Simulation summary

At the r²SCAN+rVV10 level, monoclinic C$_6$H$_{14}$O$_5$ [P2$_1$] shows an electron effective mass along the b axis of 1.9 m₀, an electron effective mass perpendicular to the bc plane of 2.6 m₀ and an effective mass of electrons along the crystallographic c axis of 21 m₀. According to r2SCAN meta-GGA, VAgAu6 [P4/mmm] has a ρ × λ (worst axis) of 36.0 ×10⁻¹⁶ Ω m². At the r2SCAN meta-GGA level, rhombohedral LaMg$_2$Au$_2$Sn$_2$ [R$\bar{3}$m] shows an occupation n_5s per Sn atom of 1.5, an occupied Sn 5s band centre relative to E$_F$ of -7.66 eV, an occupation n_5p per Sn atom of 3.4 and an occupied Sn 5p band centre relative to E$_F$ of -2.69 eV. At the r2SCAN meta-GGA level, tetragonal La$_2$Ni$_3$PdSb$_4$ [P$\bar{4}$m2] shows a mean atomic volume of 20.9 Å³ per atom. At the r2SCAN meta-GGA level, monoclinic Ag$_2$Rh$_2$TiS$_6$ [C2/m] shows an average volume of silver atoms by Bader partitioning of 19.8 Å^3, an average volume of rhodium atoms by Bader partitioning of 13.6 Å^3, an average volume of titanium atoms by Bader partitioning of 8.9 Å^3 and an average volume of sulfur atoms by Bader partitioning of 21.6 Å^3. At the r2SCAN meta-GGA level, Hf4Ga3 [P6/mmm] shows an ω$_p$ of 3.87 eV, an rms band velocity at the Fermi level of 6.23 ×10⁵ m/s, an electrical resistivity times electron MFP of 21.6 ×10⁻¹⁶ Ω m², a plasma frequency along the direction where it is lowest of 3.00 eV, an ω$_p$,max of 5.20 eV and a figure of merit ρλ along the optimal transport axis of 11.8 ×10⁻¹⁶ Ω m². According to r²SCAN+rVV10 shifted to the HSE06 gap, monoclinic Cs$_2$BaPb$_2$Se$_4$ [C2/m] has a n(589 nm) at 52° from c of 2.69, a principal refractive index at 589 nm (24° from a) of 2.75 and a n$_b$(589 nm) of 3.07. According to r2SCAN meta-GGA, tetragonal La$_5$InGe$_2$ [I4/mcm] has a m(In) of -0.05 μ_B and a m(Ge) of -0.04 μ_B. According to HSE06 hybrid DFT, orthorhombic RbY$_2$Cu$_3$S$_5$ [Cmcm] has a computed VBM–CBM gap of 2.47 eV. According to r2SCAN meta-GGA, monoclinic Pb$_2$HgO$_2$F$_2$ [C2/m] has a conduction-band effective mass at 23° from [101] of 0.58 m₀, an electron effective mass along the b axis of 0.73 m₀ and a conduction-band effective mass at 13° from [10$\bar{1}$] of 0.88 m₀. At the r2SCAN meta-GGA level, monoclinic RbC$_4$O$_2$N$_2$H$_3$S [C2/m] shows a heat of formation of -0.59 eV per atom. At the r2SCAN meta-GGA level, Pd4Cu5Ge [P-1] shows an ω$_p$ of 5.21 eV, an rms band velocity at the Fermi level of 7.15 ×10⁵ m/s, an electrical resistivity times electron MFP of 13.7 ×10⁻¹⁶ Ω m², a plasma frequency along the direction where it is lowest of 4.12 eV, an ω$_p$,max of 6.34 eV and a figure of merit ρλ along the optimal transport axis of 9.63 ×10⁻¹⁶ Ω m². According to r²SCAN+U, orthorhombic Cs$_2$Pu$_2$Cl$_7$ [Cmmm] has an ω$_p$ of 0.29 eV, an rms band velocity at the Fermi level of 0.36 ×10⁵ m/s, an electrical resistivity times electron MFP of 239 ×10⁻¹⁶ Ω m², a plasma frequency along the direction where it is lowest of 0.04 eV, an ω$_p$,max of 0.45 eV and a figure of merit ρλ along the optimal transport axis of 109 ×10⁻¹⁶ Ω m². According to HSE06 hybrid DFT, triclinic C$_{11}$H$_7$ClO$_3$ [P$\bar{1}$] has a computed minimum direct band gap of 3.13 eV and a computed E$_g$^SOC of 3.13 eV. At the r2SCAN meta-GGA level, hexagonal MgV$_4$GaC$_2$ [P$\bar{6}$m2] shows a reflectivity (450 nm) of 49 %, a reflectivity (550 nm) of 51 %, a reflectivity (633 nm) of 51 % and a reflectivity (650 nm) of 51 %. At the r²SCAN+U level, BaSrCrSnO6 [F-43m] shows a CBM effective mass of 2.80 m₀.